Simulation summary

amorphous SiO2 slab bearing 1.4 free OH groups per square nanometer, one impact of a neutral 5 eV F atom, 0 K slab, normal-incidence trajectory whose line lies 0.34 Å from O 0.6 Å under the top and 1.46 Å from Si 1.2 Å under the top / r2SCAN molecular dynamics (remark: the total energy wasn't well conserved; one trajectory, not a mean; a learned potential made the glass) / energy of the most energetic O recoil in the target 3.84 eV / energy of the most energetic Si recoil in the target 1.24 eV / energy of the most energetic H recoil in the target 0.39 eV
H-free amorphous silicon oxycarbide with 9 at.% C (Si42C10O64 model), reaction Si-O + CH3OH → Si-OCH3 + H-O of one molecule with one Si-O bond, one site chosen for a low-lying TS, d(Si–O) = 1.67 Å, ∠Si–O–Si = 133°, 4 O on the attacked Si, 2 Si on the leaving O / r2SCAN+rVV10 (remark: the glass is a bond-switching model; other bonds change too) / ΔZPE of the pre-reaction complex (vs. free molecule + bare glass) 0.08 eV